| Compound | Symmetry | Theory | Neel temperature [K] | Mean field temperature [K] | Curie Weiss temperature [K] | Magnon bandwidth [meV] | Fastest magnon speed [km/s] | Slowest magnon speed [km/s] |
|---|---|---|---|---|---|---|---|---|
| CuSbAsO6 | C2/c | r²SCAN+U | 8.9 | 16 | -13 | 8.7 | 7.1 | 1.6 |